## Zn₄S₂SeTe [P3m1]
DFT-PBEsol results
remark: doubtful: the gap is so narrow that the bands may be inverted
average electron effective mass: 0.11 m_e